DFT results

* clean W(110), HfCl4 adsorbed on a full inhibitor layer of dichlorodimethylsilane (bound by SiMe2Cl2 → SiC2H6* + 2 Cl*; 2.0 per nm²), 1.48 nm² cell, gas at 10 Pa: transition-state theory on rev-vdW-DF2//r²SCAN+rVV10 (remark: not checked against measurements; the inhibitors move aside, over an unknown barrier; with estimated vibrations) log10 of the equilibrium fractional coverage by the intact molecule, ignoring reactions (250 °C) -5.7
* non-crystalline SiO2 with 4.1 surface OH groups per square nanometer, tricarbonyl(cycloheptatriene)molybdenum adsorbed on a full inhibitor layer of bis(dimethylamino)dimethylsilane (bound by SiMe2(NMe2)2 + H* → SiC4H12N* + C2H7N; 2.1 per nm²), 1.45 nm² cell, gas at 10 Pa: transition-state theory on ωB97M-V//r²SCAN+rVV10 (remark: not checked against measurements; one patch of a glass that a learned potential made; the slab has a lower form; with estimated vibrations) log10 of the equilibrium fractional coverage by the intact molecule, ignoring reactions (250 °C) -6.0